DFT results

Task: estimate the HSE06-D3(BJ)//r²SCAN+rVV10 result for the reaction O-GaMe2* + Me2NNH2 → O-GaMe(NHNMe2)* + CH4 (co-reactant's ligand exchange; following O-H* + GaMe3 → O-GaMe2* + CH4; the grafted Ga is bonded to one O and one OH of the surface) on hydroxylated α-cristobalite SiO2(101) (single silanols, 4.9 OH/nm²) (cell area 1.63 nm²).
Answer: computed gap of the thin slab with its surface states (before the step) 6.05 eV, highest occupied level of the slab (before the step, relative to vacuum) -7.37 eV, lowest unoccupied level of the slab (before the step, relative to vacuum) -1.32 eV, computed gap of the thin slab with its surface states (at the transition state) 6.18 eV, computed gap of the thin slab with its surface states (after the step, with any gaseous product gone) 5.62 eV and highest occupied level of the slab (after the step, with any gaseous product gone, relative to vacuum) -6.61 eV

Task: estimate the HSE06-D3(BJ)//r²SCAN+rVV10 result for the etch step *AsH2 + *AsH → *As + AsH3(g) (AsH3 forming from AsH2 and a neighbouring AsH; once the site has reacted with 3 HCl) on clean GaAs(110) (cell area 1.35 nm²) (remark: its k-points omit Γ, so the gap may be too wide; the product's form varies between like surfaces).
Answer: computed gap of the thin slab with its surface states (after the step, with any gaseous product gone) 2.05 eV, highest occupied level of the slab (after the step, with any gaseous product gone, relative to vacuum) -6.57 eV and lowest unoccupied level of the slab (after the step, with any gaseous product gone, relative to vacuum) -4.52 eV

Task: estimate the HSE06-D3(BJ)//r²SCAN+rVV10 result for the etch step *AlF2 + *O + HF(g) + H2O(g) → *AlF2-F + *O-H + H2O(g), where F is shared with Al (HF splitting its H-F bond over AlF2 and O, with H2O as the proton's relay) on a-Al2O3 with 7.2 F atoms/nm² (site whose aluminum atom initially binds F, F, O and O at 1.65, 1.72, 1.79 and 1.82 Å respectively, in-plane cell area 1.11 nm²) (remark: one patch of a glass that a learned potential made; one site of one small amorphous model; other bonds change too; the surface is metastable, as it has a lower form).
Answer: computed gap of the thin slab with its surface states (after the step, with any gaseous product gone) 5.63 eV, highest occupied level of the slab (after the step, with any gaseous product gone, relative to vacuum) -9.41 eV and lowest unoccupied level of the slab (after the step, with any gaseous product gone, relative to vacuum) -3.78 eV

Task: estimate the HSE06-D3(BJ)//r²SCAN+rVV10 result for the etch step F2(g) → F (on a further Ge) + F (on the site's own Ge), with none of the surface's bonds parted, though Ge-Ge is stretched to 3.0 Å (the first reaction of F2 near the Ge-Ge back bond of (*Ge)2GeF2; once the site has reacted with 1 HF) on H-terminated Ge(100)-(2×1) (one H per dimer atom) (cell area 1.28 nm²) (remark: its electronic state is in doubt; its k-points omit Γ, so the gap may be too wide).
Answer: computed gap of the thin slab with its surface states (with the products adsorbed) 0.29 eV

Q: What does HSE06-D3(BJ)//r²SCAN+rVV10 give for the etch step Br2(g) → Br (on 1 As) + Br (on 1 In) (Br2 breaking its Br-Br bond) on clean InAs(110) (cell area 1.57 nm²) (remark: its k-points omit Γ, so the gap may be too wide)?
A: The computed gap of the thin slab with its surface states (before the step) is 1.99 eV, the highest occupied level of the slab (before the step, relative to vacuum) is -5.54 eV, the lowest unoccupied level of the slab (before the step, relative to vacuum) is -3.55 eV and the computed gap of the thin slab with its surface states (with the products adsorbed) is 1.96 eV.

Q: What does HSE06-D3(BJ)//r²SCAN+rVV10 give for the reaction GeCl3* + H* → GeCl2* + HCl(g) (elimination from an adsorbed fragment; the group's Cl leaves with the other site's H) at two bonded surface atoms (Si-GeCl3 and Si-H) on (110)-oriented Si with an otherwise H-saturated surface (cell area 1.25 nm²) (remark: its k-points omit Γ, so the gap may be too wide; the saddle may be that of another motion)?
A: The computed gap of the thin slab with its surface states (at the transition state) is 1.40 eV.

Task: estimate the r²SCAN+rVV10 result for the reaction O-H* + AlCl3 → O-AlCl2* + HCl (first ligand exchange) on hydroxylated monoclinic HfO2 (-111) with terminal OH, bridging OH and H2O densities of 2.3, 2.3 and 2.3 nm⁻² respectively (cell area 1.31 nm²) (remark: other bonds change too).
Answer: computed gap of the thin slab with its surface states (at the transition state) 4.69 eV and computed gap of the thin slab with its surface states (after the step, with any gaseous product gone) 4.75 eV

Task: estimate the HSE06-D3(BJ)//r²SCAN+rVV10 result for the reaction Sb(CH3)3(g) → Sb(CH3)2* + CH3* (dissociative adsorption; Sb(CH3)2 goes to the P atom and CH3 to the Ga atom) at the two atoms of one dimer (bare Ga and bare P) on clean GaP(001)-2×4 mixed-dimer model (cell area 2.36 nm²) (remark: its k-points omit Γ, so the gap may be too wide).
Answer: computed gap of the thin slab with its surface states (before the step) 1.94 eV, highest occupied level of the slab (before the step, relative to vacuum) -5.05 eV, lowest unoccupied level of the slab (before the step, relative to vacuum) -3.12 eV, computed gap of the thin slab with its surface states (at the transition state) 1.28 eV and computed gap of the thin slab with its surface states (with the products adsorbed) 1.92 eV